DFT results

When Ge4Se5O3 (P1) is calculated with LAK (remark: doubtful: it includes the strain energy of another functional's geometry), the energy of formation is -0.7 eV per atom.
We ran r2SCAN+D3(BJ) on a Cl-on-S substitution (Cl_S) (site 2 of 7) in Pt3SnSeS7 (P1) (1 in 28) and found that its lattice constant a is 3.599 Å, its lattice constant b is 6.214 Å, its lattice constant c is 11.43 Å, its mean distance from the doped site to its 3 nearest neighbours is 2.540 Å and its change in volume per atom is 0.496 %.
When a Ga-on-Zn substitution (Ga_Zn) in FrZnAs (P-6m2) (1 in 12) is calculated with r2SCAN+rVV10, the substitution energy is 0.7 eV.
We ran DFT (PBEsol) on LaCu3 (P6_3/mmc) and found that its density of states within about 0.4 eV of the Fermi level is 0.594 states/eV per atom and its highest zone-centre vibration of the computed cell is 215.9 cm⁻¹.
When TiSn3S8 (P2/m) is calculated with rev-vdW-DF2 (remark: doubtful: the gap is so narrow that the bands may be crossed or inverted), the computed smallest direct gap is 0.478 eV.
When the (10-10) surface of LaIr (P63/mmc) (11.5 Å film) is calculated with DFT (r2SCAN), the density of states within about 0.2 eV of the Fermi level is 0.509 states/eV per atom.
We ran HSE12 on the Sc4Pd2CuIn (10-10) surface (R-3m) (5.4 Å film) and found that its work function is 3.4 eV.
When ZrPtGa (P6_3/mmc) is calculated with hybrid DFT (HSE06), the density of states within about 0.4 eV of the Fermi level is 0.490 states/eV per atom.